Calculated properties

Crystal; Symmetry; Method; Result
OsFeO4; I41md, #109; r2SCAN+U; "m_n* parallel to the (001) plane 8.6 m0; conduction-band effective mass along c 0.75 m0"
PuHCl; R-3m, #166; r2SCAN+rVV10; m_n* parallel to the (001) plane 8.6 m0
CsSeO2F; P21/m; r2SCAN+rVV10; "electron effective mass along the a axis 0.50 m0; m_e* along b 4.5 m0"
C7H7CuINO; P212121; r2SCAN+rVV10; "electron effective mass along the a axis 5.5 m0; m_e* along b 13 m0; conduction-band effective mass along c 34 m0"
Rb2SnTe3O12; R-3m; r2SCAN meta-GGA; "m_n* parallel to the (001) plane 0.33 m0; conduction-band effective mass along c 0.30 m0"
BiNa2Cs; P-3m1, #164; r2SCAN+rVV10; "m_n* parallel to the (001) plane 0.099 m0; conduction-band effective mass along c 0.17 m0"
HoDyNa2S4; P2/m, #10; r2SCAN meta-GGA; "m_e* along b 0.49 m0; electron effective mass in a direction tilted 3 degrees from the a axis 0.50 m0; m_e* (3° from c*) 0.73 m0"
AlFeMgO4; P4122, #91; r2SCAN+U; conduction-band effective mass along c 4.0 m0